First-principles data

transition-state theory on ωB97M(2)//PBE0-D3(BJ) run on gas-phase reaction Al(NEtMe)3 + NH3 → Al(NH2)(NEtMe)2 + HNEtMe (remark: not checked against measurements; the saddle lies below the separated products; the reactants first form a complex; the barrier from the reactants' complex may be much higher) finished: lg(k′/s⁻¹) at 200 °C and 100 Pa coreactant partial pressure, pseudo-first-order = 4.6, lg(k′/s⁻¹) at 300 °C and 100 Pa coreactant partial pressure, pseudo-first-order = 4.1, lg(k′/s⁻¹) at 400 °C and 100 Pa coreactant partial pressure, pseudo-first-order = 3.8